{"compound": "BrIZr", "space_group": "Pmma", "method": "r2SCAN+D4", "ρ [g/cm3]": 5.76, "ΔE vs. competing phases [meV per atom]": 24}